{"formula": "reaction H2O2* → 2 OH* on Rh(111) precovered with 2.5 Me-amd per nm²", "case": "1.57 nm² cell, Me-amd: N,N'-dimethylacetamidinate", "xc": "rev-vdW-DF2", "remark": "this method missed its lab check on clean surfaces' barriers; the clean surface's value is doubtful; the clean surface's cell may differ in width", "coverage-induced shift of the transition-state energy from its clean-surface value, both relative to the gas phase [eV]": -0.20}
{"formula": "TiN", "sg": "Fm-3m", "case": "freestanding nanowire (growth direction [110], diameter 1.84 nm), 84 atoms per repeat, as Ti42N42", "xc": "r²SCAN", "remark": "magnetic here, unlike the bulk, perhaps spuriously", "Fermi-level DOS per atom [states/(eV atom)]": 0.341}